At the transition-state theory on optB88-vdW//r2SCAN+rVV10 (no better than guessing on published processes) level, the initial uptake of bis(tert-butylimido)bis(dimethylamido)molybdenum after the inhibitor 3-hexyne (100 Pa; a layer with a one-molecule gap in each cell wherever it stays) on bare TiN(100) versus amorphous Al₂O₃ with 7.2 OH per nm² (precursor pressure at the surface 10 Pa) (remark: r2SCAN+rVV10 missed its lab check on sticking probabilities; first steps on ideal surfaces, not a film's selectivity; one patch of a glass that a learned potential made; the limits are for a further step that takes 1 s or no time; the slab has a lower form; this approach missed its lab check on selectivity; uptake on TiN(100) is rough) shows a lower bound on log₁₀(r_TiN(100)/r_Al₂O₃) at 150 °C of -17.0, a lower bound on log₁₀(r_TiN(100)/r_Al₂O₃) at 250 °C of -18.2, a lower bound on log₁₀(r_TiN(100)/r_Al₂O₃) at 350 °C of -18.8, an upper limit of log10 of the uptake rate on TiN(100) over that on Al₂O₃ at 150 °C of -14.6, an upper limit of log10 of the uptake rate on TiN(100) over that on Al₂O₃ at 250 °C of -14.0 and an upper limit of log10 of the uptake rate on TiN(100) over that on Al₂O₃ at 350 °C of -13.3.